Simulation summary

Task: estimate the r²SCAN+D3(BJ)-ATM result for Zn incorporated on the Li sublattice in B1 LiCl (1 in 27).
Answer: substitution energy 4.22 eV

Task: estimate the PBE+D3 result for Sb incorporated on the Ge sublattice (site 1 of 5) in ordered Si1.75Ge1.25N4 [P1] (1 in 5) (remark: doubtful: it includes the strain energy of another functional's geometry).
Answer: substitution energy 3.88 eV

Q: What does r²SCAN+rVV10 give for As incorporated on the Se sublattice in ordered WS1.5Se0.5 [P-3m1] (1 in 6)?
A: The substitution energy is 1.60 eV.

Task: estimate the PET-OMat-S (machine-learned potential) result for Si incorporated on the Al sublattice (site 1 of 3) in ordered Ga0.5Al1.5O3 [R3] (1 in 12).
Answer: substitution energy 2.46 eV

Q: What does DFT-LDA give for Cu incorporated on the Mg sublattice in MgAg2 [Immm] (1 in 9)?
A: The substitution energy is 0.87 eV.

Q: What does DFT (PBE) give for Ga substituting for Si (site 2 of 5) in Si5C4Ge [Cm] (1 in 15)?
A: The substitution energy is 0.28 eV.

Q: What does DFT (PBEsol) give for Mn incorporated on the Co sublattice in CoAl7 [P-1] (1 in 4)?
A: The substitution energy is 0.43 eV.

Task: estimate the DFT-LDA result for Bi incorporated on the Sb sublattice (site 2 of 2) in GeSb2Te4 [R3m] (1 in 8) (remark: doubtful: it includes the strain energy of another functional's geometry).
Answer: substitution energy -0.18 eV

Q: What does DFT (r2SCAN) give for Sc incorporated on the Ti sublattice in ordered Hf0.5Ti0.5O2 [Pmn21] (1 in 4) (remark: doubtful: it includes the strain energy of another functional's geometry)?
A: The substitution energy is 2.24 eV.

Task: estimate the DFT (PBE) result for Ga incorporated on the Zn sublattice in ordered Mg0.75Zn0.25O [P2/m] (1 in 4).
Answer: substitution energy 1.24 eV

Q: What does DFT (PBEsol) give for Al substituting for Co in CoNiGe2Si2 [R3m] (1 in 4) (remark: doubtful)?
A: The substitution energy is 2.60 eV.

Task: estimate the DFT (PBE) result for Se substituting for Sb (next to 3 B and 1 Ga) in GaBSb2 [R3m] (1 in 14) (remark: doubtful: it includes the strain energy of another functional's geometry).
Answer: substitution energy 0.72 eV

Task: estimate the DFT (PBEsol) result for Au incorporated on the Pt sublattice in Cs2PtC2 [P-3m1] (1 in 6).
Answer: substitution energy 1.09 eV

Task: estimate the MACE-MPA-0 (machine-learned potential) result for Si incorporated on the Ga sublattice in Cu2InGaSe4 [I-4] (1 in 4).
Answer: substitution energy 1.27 eV

Task: estimate the DFT (PBEsol) result for Cd incorporated on the Pb sublattice in Ga4PbSi [R3m] (1 in 4).
Answer: substitution energy -0.07 eV

Q: What does DFT (PBEsol) give for In incorporated on the Al sublattice in delafossite AgAlO2 [R-3m] (1 in 7) (remark: doubtful: it includes the strain energy of another functional's geometry)?
A: The substitution energy is 4.44 eV.

Task: estimate the DFT (PBE) result for Hg at a substitutional site in Ga [Cmce] (1 in 32) (remark: doubtful).
Answer: substitution energy 0.21 eV

Task: estimate the MACE-MPA-0 (machine-learned potential) result for Zn incorporated on the Al sublattice (site 1 of 2) in InGaAlAs3 [Pm] (1 in 4).
Answer: substitution energy 0.47 eV

Q: What does MACE-MPA-0+D3(BJ) (machine-learned potential) give for Pb incorporated on the Sb sublattice (next to 2 S, 1 Se and 3 Te) in Sb2SeSTe [P2/m] (1 in 16)?
A: The substitution energy is -0.54 eV.

Task: estimate the DFT (r2SCAN) result for Cl substituting for S in zinc-blende ZnS [F-43m] (1 in 16).
Answer: substitution energy 2.06 eV

Task: estimate the DFT (PBE) result for As substituting for Se (next to 2 Ge and 1 Sn) in SnGe3SSe3 [Pm] (1 in 12) (remark: doubtful: it includes the strain energy of another functional's geometry).
Answer: substitution energy 1.41 eV

Q: What does PBE+D3(BJ) give for Te incorporated on the I sublattice in CsICl2 [R-3m] (1 in 8) (remark: doubtful: it includes the strain energy of another functional's geometry)?
A: The substitution energy is 1.37 eV.

Q: What does PET-OMat-S (machine-learned potential) give for Zn incorporated on the Cu sublattice (site 2 of 2) in Cu2TlInSe4 [I-4] (1 in 8)?
A: The substitution energy is -0.66 eV.

Task: estimate the PET-OMat-S (machine-learned potential) result for Ag incorporated on the Au sublattice (2-fold site) in Au2P3 [C2/m] (1 in 12).
Answer: substitution energy 0.32 eV

Q: What does DFT (PBE) give for Si substituting for Al (next to 9 Al and 3 Mo) in NbMoAl10 [R-3] (1 in 40)?
A: The substitution energy is 0.42 eV.

Q: What does SevenNet-0+D3(BJ) (machine-learned potential) give for Y substituting for Sr in tetragonal SrC2 [I4/mmm] (1 in 8)?
A: The substitution energy is -0.40 eV.

Task: estimate the DFT-LDA result for Ge incorporated on the Al sublattice (site 1 of 5) in GaAl5N3P3 [Cm] (1 in 15) (remark: doubtful: it includes the strain energy of another functional's geometry).
Answer: substitution energy 3.16 eV

Task: estimate the PET-OMAD-S (machine-learned potential) result for As substituting for Sn in SnGe3 [Fmm2] (1 in 8).
Answer: substitution energy 0.25 eV

Q: What does PET-OMat-S (machine-learned potential) give for Ga incorporated on the Al sublattice in AuAlAsBr [Cc] (1 in 8)?
A: The substitution energy is 0.42 eV.

Q: What does DFT (PBEsol) give for Sb substituting for Ge in GeSi7 [P-42m] (under -2.25% of biaxial strain in the (001) plane, 1 in 4)?
A: The substitution energy is 0.87 eV.

Task: estimate the DFT-LDA result for Br incorporated on the Cl sublattice (site 1 of 3) in Na3Ag2Cl5 [C2/m] (1 in 15) (remark: doubtful: it includes the strain energy of another functional's geometry).
Answer: substitution energy 0.33 eV

Q: What does PET-OMAD-S (machine-learned potential) give for Sn substituting for Ga in wurtzite GaN [P63mc] (1 in 18)?
A: The substitution energy is 1.71 eV.